Computed values

Σ3 [1-10]((771)/(113)) asymmetric tilt GB of fcc Al by GGA-PBEsol (remark: not checked against measurements) -> work of separation per unit area 2.01 J m-2
junction of (110)-oriented bcc tungsten and (111)-oriented fcc copper with 7 atoms of carbon per nm² between them, lower crystal first, 14:18 ratio of surface cells, max. strain 1.3%, 6° between close-packed directions of adjacent crystals by r²SCAN (remark: this method missed its lab check; an idealized interface; a lower structure may exist) -> lowest work of separation over all cuts 2.69 J m-2
asymmetric Σ3 (55-1)//(117) tilt boundary about [1-10] in BCC Mo by RPBE (remark: not checked against measurements) -> work of separation per unit area 4.34 J m-2
the Σ21 (111) twist grain boundary in fluorite NiSi2 by r²SCAN (remark: not checked against measurements) -> work of separation per unit area 1.54 J m-2